| compound | symmetry | case | functional | remark | result |
|---|---|---|---|---|---|
| tetragonal AlInN2 | #122 | at a temperature of 300 K | DFT (r2SCAN) | - | median free path (heat carriers) 400 nm; median speed (heat carriers) 4.0 km/s; median lifetime (heat carriers) 100 ps |
| orthorhombic CoNbP | #62 | - | DFT (r2SCAN) | - | rms displacement at 298 K (P, a) 0.057 Å; rms displacement at 298 K (P, b) 0.055 Å; rms displacement at 298 K (P, c) 0.063 Å |
| Ba2SrMoO6 | C2/m | electrons | r²SCAN+SOC | - | Seebeck coefficient at 900 K (doping 1e+18 per cm³) -733 μV/K; Seebeck coefficient at 900 K (doping 1e+19 per cm³) -535 μV/K; Seebeck coefficient at 900 K (doping 1e+20 per cm³) -339 μV/K; Seebeck coefficient at 900 K (doping 1e+21 per cm³) -153 μV/K |
| Hf2N2S | Immm | - | DFT (r2SCAN) | without LO-TO splitting | highest zone-center phonon 680 cm⁻¹ |
| monoclinic Ti2La2O7 | #12 | at a temperature of 300 K | DFT (r2SCAN) | - | frequency below which heat is carried in 100 nm grains (50%) 69 cm-1; frequency below which heat is carried in 100 nm grains (90%) 279 cm-1 |
| orthorhombic Ta4BTe8 | #55 | - | r²SCAN+rVV10 | - | rms displacement at 298 K (Te, a) 0.094 Å; rms displacement at 298 K (Te, b) 0.086 Å; rms displacement at 298 K (Te, c) 0.100 Å |
| orthorhombic SrOHI | #62 | - | DFT (r2SCAN) | - | calculated band gap 4.54 eV |
| Ag2SO3 | P21/c | - | hybrid DFT (HSE06) | - | electronic permittivity 3.82; refractive index 1.96; birefringence 0.098; reflectance below the gap 0.104; electronic polarisability 10.2 Å³ per formula unit |